Simulation summary

r2SCAN+rVV10 run on monolayer SnS2 on a polar monolayer of CuGaP2Se6, √3×√3 on 1×1 cells, rotated by 30°, the polar layer strained to fit, the polar layer's dipole away from SnS2, which lies on its side without the Cu (remark: not checked against measurements) finished: conduction band offset (SnS2's edge minus the polar layer's) = -0.265 eV, conduction band edge of SnS2 relative to the vacuum below the polar layer = -4.693 eV